DFT results

We ran LAK on r2SCAN geometries on an O atom (bonded to 2 In and 2 Zn; 3.18 Å from the defect) at interstitial H (charge +1; as a hydroxyl; nearest metals In at 2.6 Å, Zn at 2.7 Å, In at 2.8 Å, Ga at 3.0 Å and In at 3.1 Å) in low-density non-crystalline InGaZnO$_4$ (mass density 5.53 g/cm³) (remark: such values missed their lab check; a learned potential made the glass) and found that its ¹⁷O C_Q is 1.33 MHz.